Calculated properties

Sn5Zn12Si7N24 (C2), (111) facet by r2SCAN meta-GGA (remark: may be polar) → surface formation energy 2.2 J m⁻²